First-principles data

| Formula | System | Theory | Result |
|---|---|---|---|
| an isolated pair of neutral Ca and Y atoms | lowest electronic state found | scalar-relativistic r2SCAN | energy of the HOMO with the atoms 0.6 Å apart -4.25 eV; energy of the HOMO with the atoms 0.7 Å apart -3.81 eV; energy of the HOMO with the atoms 0.8 Å apart -3.97 eV; energy of the HOMO with the atoms 0.9 Å apart -4.52 eV; energy of the HOMO with the atoms 1 Å apart -4.12 eV; energy of the HOMO with the atoms 1.1 Å apart -4.12 eV |
| an isolated pair of neutral He and Ne atoms | lowest electronic state found | scalar-relativistic r2SCAN | energy of the HOMO with the atoms 0.25 Å apart -4.30 eV; energy of the HOMO with the atoms 0.3 Å apart -4.32 eV; energy of the HOMO with the atoms 0.35 Å apart -4.34 eV; energy of the HOMO with the atoms 0.4 Å apart -4.35 eV; energy of the HOMO with the atoms 0.45 Å apart -4.36 eV; energy of the HOMO with the atoms 0.5 Å apart -4.34 eV |
| single gas-phase pair of neutral Al and Kr atoms | lowest of the calculated electronic states | scalar-relativistic r2SCAN | energy of the HOMO with the atoms 1.8 Å apart -2.64 eV; energy of the HOMO with the atoms 2 Å apart -2.74 eV; energy of the HOMO with the atoms 2.2 Å apart -2.84 eV; energy of the HOMO with the atoms 2.4 Å apart -2.92 eV; energy of the HOMO with the atoms 2.6 Å apart -3.00 eV; energy of the HOMO with the atoms 2.8 Å apart -3.08 eV |
| single gas-phase pair of neutral K and Sc atoms | lowest of the calculated electronic states | scalar-relativistic r2SCAN | energy of the HOMO with the atoms 1.1 Å apart -3.42 eV; energy of the HOMO with the atoms 1.2 Å apart -2.97 eV; energy of the HOMO with the atoms 1.3 Å apart -3.05 eV; energy of the HOMO with the atoms 1.4 Å apart -2.86 eV; energy of the HOMO with the atoms 1.5 Å apart -2.71 eV; energy of the HOMO with the atoms 1.6 Å apart -2.59 eV |
| single gas-phase pair of neutral Sn and Tl atoms | lowest of the calculated electronic states | scalar-relativistic r2SCAN | energy of the HOMO with the atoms 2.6 Å apart -4.66 eV |
| single gas-phase pair of neutral Pd and Te atoms | lowest of the calculated electronic states | scalar-relativistic r2SCAN | energy of the HOMO with the atoms 1.4 Å apart -5.20 eV; energy of the HOMO with the atoms 1.5 Å apart -5.43 eV; energy of the HOMO with the atoms 1.6 Å apart -5.57 eV; energy of the HOMO with the atoms 1.8 Å apart -5.58 eV; energy of the HOMO with the atoms 2 Å apart -5.53 eV; energy of the HOMO with the atoms 2.2 Å apart -5.42 eV |
| single gas-phase pair of neutral K and Mn atoms | lowest of the calculated electronic states | scalar-relativistic r2SCAN | energy of the HOMO with the atoms 0.5 Å apart -4.28 eV; energy of the HOMO with the atoms 0.6 Å apart -4.81 eV; energy of the HOMO with the atoms 0.7 Å apart -6.59 eV; energy of the HOMO with the atoms 0.8 Å apart -6.03 eV; energy of the HOMO with the atoms 0.9 Å apart -5.47 eV; energy of the HOMO with the atoms 1 Å apart -4.86 eV |
| an isolated pair of neutral B and Pt atoms | lowest electronic state found | scalar-relativistic r2SCAN | energy of the HOMO with the atoms 0.5 Å apart -3.66 eV; energy of the HOMO with the atoms 0.6 Å apart -3.64 eV; energy of the HOMO with the atoms 0.7 Å apart -3.51 eV; energy of the HOMO with the atoms 0.8 Å apart -3.97 eV; energy of the HOMO with the atoms 0.9 Å apart -4.40 eV; energy of the HOMO with the atoms 1 Å apart -4.57 eV |
| single gas-phase pair of neutral Ga and As atoms | lowest of the calculated electronic states | scalar-relativistic r2SCAN | energy of the HOMO with the atoms 2 Å apart -5.48 eV; energy of the HOMO with the atoms 2.2 Å apart -5.13 eV |
| single gas-phase pair of neutral O and Sr atoms | lowest of the calculated electronic states | scalar-relativistic r2SCAN | energy of the HOMO with the atoms 1 Å apart -2.82 eV; energy of the HOMO with the atoms 1.1 Å apart -2.86 eV; energy of the HOMO with the atoms 1.2 Å apart -2.94 eV; energy of the HOMO with the atoms 1.3 Å apart -3.11 eV; energy of the HOMO with the atoms 1.4 Å apart -3.34 eV; energy of the HOMO with the atoms 1.5 Å apart -3.52 eV |
| single gas-phase pair of neutral K and Rh atoms | lowest of the calculated electronic states | scalar-relativistic r2SCAN | energy of the HOMO with the atoms 0.25 Å apart -5.62 eV; energy of the HOMO with the atoms 0.3 Å apart -5.56 eV; energy of the HOMO with the atoms 0.35 Å apart -5.76 eV; energy of the HOMO with the atoms 0.4 Å apart -4.80 eV; energy of the HOMO with the atoms 0.45 Å apart -4.26 eV; energy of the HOMO with the atoms 0.5 Å apart -3.53 eV |
| single gas-phase pair of neutral Zn and Xe atoms | lowest of the calculated electronic states | scalar-relativistic r2SCAN | energy of the HOMO with the atoms 3.5 Å apart -5.97 eV; energy of the HOMO with the atoms 3.75 Å apart -6.08 eV |
| an isolated pair of neutral K and Ru atoms | lowest electronic state found | scalar-relativistic r2SCAN | energy of the HOMO with the atoms 0.6 Å apart -4.03 eV; energy of the HOMO with the atoms 0.7 Å apart -4.05 eV; energy of the HOMO with the atoms 0.8 Å apart -4.50 eV; energy of the HOMO with the atoms 0.9 Å apart -5.01 eV; energy of the HOMO with the atoms 1 Å apart -5.51 eV; energy of the HOMO with the atoms 1.1 Å apart -5.21 eV |
| single gas-phase pair of neutral H and Bi atoms | lowest of the calculated electronic states | scalar-relativistic r2SCAN | energy of the HOMO with the atoms 1.3 Å apart -5.55 eV; energy of the HOMO with the atoms 1.4 Å apart -5.52 eV; energy of the HOMO with the atoms 1.5 Å apart -5.50 eV |
| single gas-phase pair of neutral C and Cs atoms | lowest of the calculated electronic states | scalar-relativistic r2SCAN | energy of the HOMO with the atoms 1.6 Å apart -3.50 eV; energy of the HOMO with the atoms 1.8 Å apart -3.14 eV; energy of the HOMO with the atoms 2 Å apart -3.00 eV; energy of the HOMO with the atoms 2.2 Å apart -3.22 eV |
| single gas-phase pair of neutral Cl and I atoms | lowest of the calculated electronic states | scalar-relativistic r2SCAN | energy of the HOMO with the atoms 2 Å apart -6.32 eV; energy of the HOMO with the atoms 2.2 Å apart -6.72 eV |
| single gas-phase pair of neutral H and Ta atoms | lowest of the calculated electronic states | scalar-relativistic r2SCAN | energy of the HOMO with the atoms 0.3 Å apart -3.94 eV; energy of the HOMO with the atoms 0.35 Å apart -3.85 eV; energy of the HOMO with the atoms 0.4 Å apart -3.75 eV; energy of the HOMO with the atoms 0.45 Å apart -4.59 eV; energy of the HOMO with the atoms 0.5 Å apart -4.23 eV; energy of the HOMO with the atoms 0.6 Å apart -4.85 eV |
| single gas-phase pair of neutral As and Ir atoms | lowest of the calculated electronic states | scalar-relativistic r2SCAN | energy of the HOMO with the atoms 1.4 Å apart -5.35 eV; energy of the HOMO with the atoms 1.5 Å apart -5.47 eV; energy of the HOMO with the atoms 1.6 Å apart -5.43 eV; energy of the HOMO with the atoms 1.8 Å apart -5.12 eV; energy of the HOMO with the atoms 2 Å apart -4.97 eV |
| single gas-phase pair of neutral Xe and Ir atoms | lowest of the calculated electronic states | scalar-relativistic r2SCAN | energy of the HOMO with the atoms 0.9 Å apart -1.87 eV; energy of the HOMO with the atoms 1 Å apart -2.61 eV; energy of the HOMO with the atoms 1.1 Å apart -4.46 eV; energy of the HOMO with the atoms 1.2 Å apart -5.79 eV; energy of the HOMO with the atoms 1.3 Å apart -5.22 eV; energy of the HOMO with the atoms 1.4 Å apart -5.00 eV |
| an isolated pair of neutral Ni and Sb atoms | lowest electronic state found | scalar-relativistic r2SCAN | energy of the HOMO with the atoms 0.7 Å apart -6.13 eV; energy of the HOMO with the atoms 0.8 Å apart -6.63 eV; energy of the HOMO with the atoms 0.9 Å apart -6.52 eV; energy of the HOMO with the atoms 1 Å apart -5.29 eV; energy of the HOMO with the atoms 1.1 Å apart -4.71 eV; energy of the HOMO with the atoms 1.2 Å apart -4.87 eV |
| single gas-phase pair of neutral Ag and Ir atoms | lowest of the calculated electronic states | scalar-relativistic r2SCAN | energy of the HOMO with the atoms 0.4 Å apart -3.97 eV; energy of the HOMO with the atoms 0.45 Å apart -4.53 eV; energy of the HOMO with the atoms 0.5 Å apart -5.21 eV; energy of the HOMO with the atoms 0.6 Å apart -6.04 eV; energy of the HOMO with the atoms 0.7 Å apart -5.63 eV; energy of the HOMO with the atoms 0.8 Å apart -5.40 eV |
| an isolated pair of neutral Ni and La atoms | lowest electronic state found | scalar-relativistic r2SCAN | energy of the HOMO with the atoms 0.3 Å apart -3.14 eV; energy of the HOMO with the atoms 0.35 Å apart -3.23 eV; energy of the HOMO with the atoms 0.4 Å apart -2.49 eV; energy of the HOMO with the atoms 0.45 Å apart -3.28 eV; energy of the HOMO with the atoms 0.5 Å apart -3.52 eV; energy of the HOMO with the atoms 0.6 Å apart -1.83 eV |
| single gas-phase pair of neutral Ge and Ta atoms | lowest of the calculated electronic states | scalar-relativistic r2SCAN | energy of the HOMO with the atoms 0.35 Å apart -5.68 eV; energy of the HOMO with the atoms 0.4 Å apart -4.96 eV; energy of the HOMO with the atoms 0.45 Å apart -4.80 eV; energy of the HOMO with the atoms 0.5 Å apart -4.91 eV; energy of the HOMO with the atoms 0.6 Å apart -4.83 eV; energy of the HOMO with the atoms 0.7 Å apart -5.17 eV |
| single gas-phase pair of neutral Ga and Br atoms | lowest of the calculated electronic states | scalar-relativistic r2SCAN | energy of the HOMO with the atoms 1.2 Å apart -4.19 eV; energy of the HOMO with the atoms 1.3 Å apart -4.42 eV; energy of the HOMO with the atoms 1.4 Å apart -4.64 eV; energy of the HOMO with the atoms 1.5 Å apart -4.86 eV; energy of the HOMO with the atoms 1.6 Å apart -5.08 eV; energy of the HOMO with the atoms 1.8 Å apart -5.56 eV |